Within HSE06-D3(BJ)//r2SCAN+rVV10, the etch step (*Ge)Ge(OH)3 + HCl(g) → *GeH + GeCl(OH)3(g) (HCl breaking the last Ge-Ge back bond) on Ge(111), with one H on each top Ge atom (1.25 nm² cell) (remark: not checked against measurements) is found to have an E_ads = E(surface + reactant) − E(surface) − E(reactant) of -0.44 eV, a ΔE_rxn with reactants and products at infinite separation of 0.19 eV, a ΔE_rxn from isolated reactants to adsorbed products (before desorption) of -0.19 eV and an E_des of the gaseous product of 0.37 eV.
the reaction Ir(acac)3* → Ir(CH3C(O)CC(CH3)O)(acac)2* + H* on Ir(211) precovered with 5.5 CO per nm² (1.82 nm² cell, acac: acetylacetonate) was studied in harmonic transition-state theory on RPBE//rev-vdW-DF2 (remark: any barrier to entering the layer is left out; may be too fast, as any rise to the separated fragments isn't counted), where its log10 of the unblocked reaction probability per gas-surface encounter at 300 °C (no blocking by the layer) equals -35.4.
Cl on Se's site next to O on Se's site in 2H-WSe2 [P63/mmc] (2H polytype, at the measured lattice, charge +1, C3v symmetry, local vibrational mode: the 2nd highest of 4, 2-fold degenerate) was studied in RPBE, where its harmonic frequency ω equals 487 cm⁻¹.
A H–Si defect pair (Hᵢ–Si_As) in cubic boron monoarsenide [#216] (charge 0, atom: Si with 1 H at 1.58 Å and 3 B at 1.98 to 2.00 Å, part of the defect) was studied in r2SCAN ΔSCF (remark: such values missed their lab check; one k-point can split like atoms by about 0.3 eV; the frozen core may make Si's shifts 10 to 20% too large), where its Si 2p BE shift referenced to the silicon-on-boron defect with charge +1 equals -0.99 eV, its Si 2p BE shift due to initial-state effects, relative to the Si-on-B defect at q = +1 equals -1.33 eV and its final-state screening term in ΔE_B(Si 2p) relative to Si_B(q = +1) equals 0.34 eV.
beryllium [#194] (under (0001)[2-1-10] shear, all other stress components relaxed) was studied in RPBE, where its shear component of the Cauchy stress at an imposed shear strain of 17.5% equals 18.7 GPa, its shear component of the Cauchy stress at an imposed shear strain of 19.2% equals 18.2 GPa and its shear component of the Cauchy stress at an imposed shear strain of 21% equals 17.0 GPa.
Within r2SCAN on r2SCAN+rVV10 geometries, a free-standing ZrO₂ slab (parent phase: polar orthorhombic Pca21, orientation: (011), cation layers: 6) (polar direction c, 38 Å² surface cell with 1 F⁻ attached to the positive face and 1 O exchanged for F on the negative face) (remark: not checked against measurements; the bare film is only metastable) is found to have a formation energy per surface charge pair from the bare film and HF, with H₂O as byproduct (negative values are favorable) of -4.091 eV.
Within DFT-HSE06, V_O plus 2 N replacing 2 neighboring O, near the a-SiO₂/a-InGaZnO₄ heterointerface (d_int = 0.3 Å (in a-SiO₂, from interface #1)) (remark: one site in one model) is found to have a spin-only total magnetic moment of the supercell, charge state -1 of 1 μB and a largest Hirshfeld atomic magnetic moment, on Si, in charge state -1 of 0.26 μB.
interstitial O in amorphous In-Ga-Zn oxide (In:Ga:Zn = 3:2:1) (at a site where it rests at charge 0 as a peroxide ion, with O bonded to In at 2.28 Å, In at 2.43 Å, In at 2.49 Å, and O bonded to In at 2.14 Å, In at 2.20 Å, In at 2.43 Å, Fermi level at the conduction band minimum, against ½O2) was studied in HISS (remark: a learned potential made the glass; not checked against measurements, and a related check on crystals missed; one site in one model), where its E_form, charge state 0 equals 1.28 eV and its E_form, charge state -2 equals -2.51 eV.
the reduction half-reaction of [WOF(OH)₃]⁻ in aqueous solution, [WOF(OH)₃]⁻ + H₂O + H⁺ + e⁻ → [WF(OH)₄(H₂O)]⁻ was studied in LC-ωPBE-D3(BJ)/SMD//B3LYP-D4 with no outer waters (remark: the same calculation in ωB97M-V/SMD missed its lab check; the method's mean absolute error on like measurements is 0.44 V), where its standard reduction potential on the SHE scale equals -1.16 V.
Within DLPNO-CCSD(T)/CBS//B3LYP-D4 plus ωB97M-V/SMD solvation, the aqueous cleavage of the Si-Si bond of Si(SiH3)F2-SiH3 (a cluster model of silicon) by water (no further explicit waters, etchant at 1 mol/L, direct path with no adduct) (remark: this method missed its lab check; the change with temperature is unreliable) is found to have a log10(k_Eyring/s⁻¹) per bond at 80 °C in pure water of -10.3 and a log10(k_Eyring/s⁻¹) per bond at 160 °C in pure water of -6.8.
A Si–Ge defect pair (Si_C–Ge_Si) in 4H-carborundum [#186] (Si_h–C_k site pair, total magnetization 1 μ_B (q = +1) and 0 μ_B (q = 0)) was studied in HISS (remark: the same atoms are lower as another defect; the carrier changes its orbital on the way; such barriers missed their lab check, and real ones can be far lower), where its Marcus activation energy for hole capture by the defect in charge state 0 equals 0.00 eV.
Within DFT-r2SCAN, a Zn atom (neighbours O at 1.93, 1.98, 2.05 and 2.12 Å; nearest metal Zn at 2.60 Å; 4.77 Å from the defect) at an O vacancy holding one H (charge 0; as H on metal; the missing O was bonded to 1 Ga and 2 Zn; nearest metals Ga at 1.7 Å, Zn at 2.0 Å, Zn at 2.1 Å, Ga at 2.9 Å and Zn at 3.3 Å) in amorphous gallium zinc oxide with an atomic Ga:Zn ratio of 1:1 (remark: not checked against measurements; a learned potential made the glass; it may ionize in a larger cell; the isotropic part lacks core polarization; this form is never the stable one in HSE06) is found to have a ⁶⁷Zn isotropic hf coupling of 23.7 MHz, a ⁶⁷Zn hyperfine coupling A_xx (smallest-magnitude principal value) of 23.3 MHz, a principal ⁶⁷Zn hyperfine coupling constant of intermediate magnitude of 23.5 MHz and a ⁶⁷Zn hyperfine coupling A_zz (largest-magnitude principal value) of 24.3 MHz.
Ni at the Nb position (Ni_Nb) in niobium(III) nitride [#187] was studied in optB86b-vdW on r2SCAN geometries (remark: not checked against measurements), where its solution energy of Ni relative to bulk Ni and bulk Nb equals 3.46 eV.
Within HSE06 ΔSCF, an added N atom (bonded to 2 Ga at 1.90 to 1.99 Å, 1 Zn at 1.95 Å and 1 Hf at 2.39 Å; 0.7 Å into the amorphous InGa3Zn2O8 from the interface) at an O vacancy with 2 N in place of 2 O beside it (charge 0; 0.2 Å into the amorphous InGa3Zn2O8 from the interface) in a stack of HfO₂ on InGa₃Zn₂O₈ (both amorphous) (remark: atoms' shifts narrowly missed their lab check; one small model of the interface; includes a wider rearrangement of the stack; atoms move off their sites) is found to have a N 1s peak position (binding energy, amorphous InGa₃Zn₂O₈ VBM at zero, calibrated to one experimental peak) of 394.27 eV.
A Si atom (bonded to 3 Si at 2.35 to 2.42 Å; 2.1 Å from the defect's centre; 8.8 Å into the Si from the interface) at a Si vacancy (charge -2; 8.6 Å into the Si from the interface) in a stack of SiO₂/Si(110) was studied in HSE06 ΔSCF (remark: atoms' shifts narrowly missed their lab check; one small model of the interface; the frozen core made Si's shifts 12% too large in test molecules), where its Si 2p chemical shift relative to the same atom in the absence of the defect equals -0.97 eV.
Within ωB97M-V//ωB97X-D3(BJ), the gas-phase silylation AlCl3 + Si2Cl6 → Al(SiCl3)Cl2 + SiCl4 (remark: not checked against measurements) is found to have a heat of reaction ΔH at 298 K of 54.8 kJ/mol, a reaction Gibbs energy Δ_rG at 100 °C and 1 bar of 51.2 kJ/mol, a reaction Gibbs energy Δ_rG at 200 °C and 1 bar of 50.2 kJ/mol, a reaction Gibbs energy Δ_rG at 300 °C and 1 bar of 49.2 kJ/mol and a reaction Gibbs energy Δ_rG at 400 °C and 1 bar of 48.2 kJ/mol.
Within DFT-r2SCAN, ruthenium monosilicide [#221] (sheared along [001] on (110) with all other stress components relaxed to a constant 2 GPa hydrostatic tension, stress and strain in excess of their hydrostatic values) is found to have a strain normal to the shear plane at 1.4% shear strain of 0.0 %, a strain normal to the shear plane at 3.5% shear strain of 0.0 %, a strain normal to the shear plane at 7% shear strain of 0.3 % and a strain normal to the shear plane at 10.5% shear strain of 1.0 %.
the conversion of adsorbed Ti(CH₃)Cl₃ and adsorbed SiI₃ into adsorbed Ti(CH₃)Cl₂ and adsorbed SiClI₃ on Si/Ti-terminated Ti₅Si₃(0001) was studied in optB88-vdW//rev-vdW-DF2 (remark: the same calculation in rev-vdW-DF2 missed its lab check; the program warned about an electronic state; only an estimate, as no saddle converged), where its E_a relative to separately adsorbed reactants equals 1.63 eV.
Within RPBE on rescaled r2SCAN geometries, an isolated [0001] wire in vacuum, 0.45 nm in diameter, of intermetallic Al₃Ir [#194] (8 atoms per unit cell, composition Al₆Ir₂, T = 300 K, transport along the wire axis) (remark: not checked against measurements; partly reconstructed from the ideal cut; run without spin, though it may be magnetic) is found to have a ballistic conductance at E − E_F = -0.2 eV of 1.95 G₀, a ballistic conductance at E − E_F = -0.1 eV of 2.01 G₀, a ballistic conductance at E − E_F = +0.1 eV of 1.30 G₀ and a ballistic conductance at E − E_F = +0.2 eV of 2.40 G₀.
diffusion of the pair of substitutional In and a vacancy on Ni sites in bulk CsCl-type NiAl was studied in DFT-r2SCAN (remark: not checked against measurements), where its activation barrier for migration equals 2.74 eV.
Within r2SCAN+rVV10//rev-vdW-DF2, the decomposition of adsorbed Si₃H₈ to adsorbed SiH₃SiH₂ and SiH₃ over Co/Si-terminated CoSi(100) with 13.7 preadsorbed silicon atoms per square nanometer (slab cell with a surface area of 1.17 nm²) (remark: the same calculation in rev-vdW-DF2 missed its lab check on clean surfaces' barriers; the slab's lower magnetic state isn't used; it binds differently on the clean surface) is found to have a transition-state energy relative to that on the clean surface, both referenced to the gas phase of 3.92 eV.
An N atom (bonded to 1 Si at 1.77 Å and 3 Ga at 1.93 to 2.00 Å; bonded to the added Si; 1.6 Å into the GaN from the interface at the Ga face (0001) of GaN) at a Ga dangling bond (backed by three N) with Si in place of the Ga (charge +1; spin moment 1 μB; 0.9 Å into the GaN from the interface at the Ga face (0001) of GaN) in a stack of SiO2 on the polar faces of GaN was studied in r2SCAN ΔSCF on HSE06 geometries (remark: atoms' shifts narrowly missed their lab check; one small model of the interface; the mean of any spin-split line), where its ΔE_B(N 1s) with respect to the mean E_B inside the GaN without the defect equals 0.60 eV.
The reaction PH3(g) → PH2* + H* (dissociative adsorption; PH2 goes to the N atom and H to the In atom) at two bonded surface atoms (bare In and bare N) on clean InN (10-10) (in-plane supercell area 1.61 nm²) was studied in transition-state theory on HSE06-D3(BJ)//r2SCAN+rVV10 (remark: r2SCAN+rVV10 missed its lab check on barriers), where its log10 of the gas-surface reaction rate in s⁻¹ per free site at a reactant gas pressure of 1 Torr and 550 °C equals 4.6, its log10 of the gas-surface reaction rate in s⁻¹ per free site at a reactant gas pressure of 1 Torr and 700 °C equals 4.2, its log₁₀ of the first-order rate constant for reaction from the adsorbed state, in s⁻¹, at 400 °C equals 6.9, its log₁₀ of the first-order rate constant for reaction from the adsorbed state, in s⁻¹, at 550 °C equals 7.8 and its log₁₀ of the first-order rate constant for reaction from the adsorbed state, in s⁻¹, at 700 °C equals 8.4.
Ru(acac)2(CO)₂* → Ru(acac)(CO)₂* + acac* (acac = acetylacetonate) on Ru(10-15) with a preadsorbed B layer of 10.6 per nm² (1.69 nm² cell, acac: acetylacetonate) was studied in harmonic transition-state theory on rev-vdW-DF2 (remark: this method missed its lab check on clean surfaces' barriers; the surface itself rearranges; the barrier may be too high, as the path starts above the reactants' lowest state; the search may have missed a lower arrangement of the layer; DFT didn't follow the whole path; may be too fast, as any rise to the separated fragments isn't counted), where its log10 of the forward rate constant in s⁻¹ at 200 °C equals 5.7, its log10 of the forward rate constant in s⁻¹ at 300 °C equals 6.9 and its log10 of the forward rate constant in s⁻¹ at 400 °C equals 7.6.